Computed values

We ran PET-MAD-S 1.6+D3(BJ) (machine-learned potential) on SnGe₃S₈ [C2/m] and found that its formation energy is -0.41 eV per atom.
We ran r²SCAN+rVV10 on Cd2Hg2Se3Te [P3m1] and found that its calculated band gap E_g is 0.00 eV.
We ran vdW-DF-cx on CsScO2 [P4/nmm] (on the lattice of RbScO2) and found that its calculated minimum direct band gap is 3.314 eV.
When MgHgS2 [R-3m] is calculated with DFT (r2SCAN), the average volume per atom is 24.1 Å³/atom.